{"formula": "MnP-type NiSi", "sg": "Pnma", "case": "(100) surface, 7.6 Å film", "xc": "GGA-PBEsol", "average nearest-neighbor distance ⟨dNN⟩ [angstrom]": 2.260, "height difference between the highest and lowest nuclei in the film [angstrom]": 6.613, "minimum interatomic distance [angstrom]": 2.226}
{"formula": "NiPtSi2", "sg": "P4mm, no. 99", "case": "(110) face, thickness t = 4.6 Å", "xc": "GGA-PBEsol", "average nearest-neighbor distance ⟨dNN⟩ [angstrom]": 2.336, "height difference between the highest and lowest nuclei in the film [angstrom]": 2.591, "minimum interatomic distance [angstrom]": 2.273}
{"formula": "FeB-type LaSi", "case": "(010) face, thickness t = 7.9 Å", "xc": "GGA-PBEsol", "average nearest-neighbor distance ⟨dNN⟩ [angstrom]": 2.743, "height difference between the highest and lowest nuclei in the film [angstrom]": 6.117, "minimum interatomic distance [angstrom]": 2.371}
{"formula": "2H-S2Sn", "case": "2D form, thickness of 3 layers", "xc": "rVV10", "average nearest-neighbor distance ⟨dNN⟩ [angstrom]": 2.622, "thickness t measured between outermost atomic centres [angstrom]": 14.69, "average layer spacing d_avg [angstrom]": 5.852}